P21/c monoclinic Hf0.5Zr0.5O2 with cation-site Gd (6.25%) and anion-site F (3.12%), 0 GPa, Hf15Zr15Gd2O62F2 quasirandom supercell, single configuration by DFT (LDA) -> εr^S (static, mean) 18.1, smallest principal static relative permittivity, strain-clamped 15.1, median principal value of the static relative permittivity tensor, constant strain 18.8, greatest principal value of the static relative permittivity tensor at zero strain change 20.5